- Sc₃GaN₄ (P2₁/m): r²SCAN density 4.925 g/cm³, mean distance to the nearest neighbour 2.195 Å, lattice constant a 5.452 Å, lattice constant b 3.143 Å, lattice constant c 10.38 Å, β of the conventional cell 98.99 °
- Sc₂GeSiO₇ (Cm), +0.8% (010) biaxial strain: rigid-ion Morse (force field) volume 12.2 Å³ per atom
- ScGaN₂ (Pmc2₁): PBEsol mean electron effective mass 0.31 electron masses
- TiFe₃O₆ (R3), +1% (0001) biaxial strain: PBE lattice constant a 5.113 Å, lattice constant c 13.89 Å, density 4.933 g/cm³, mean distance to the nearest neighbour 1.943 Å, shortest distance from Fe to its first shell of neighbours 1.951 Å, longest distance from Fe to its first shell of neighbours 2.190 Å